First-principles data

[DFT (r2SCAN)] Cs₂SrSnI₆ [P6₃/mmc, #194]: net magnetization = 0.0 μB per atom
[DFT (r2SCAN)] Ba₅SrAuScHf₂Ti₂O₁₈ [P3m1, #156]: ρ_calc = 6.89 g/cm3, signed distance to the hull of all other phases (positive above) = 34 meV atom⁻¹, cohesive energy Ec = 6.19 eV atom⁻¹
[DFT (r2SCAN)] W₂B [I4₁/amd, #141]: K0 = 342 GPa
[DFT (r2SCAN)] AuGaHfO3 [Pbca]: E_f = -2.4 eV atom⁻¹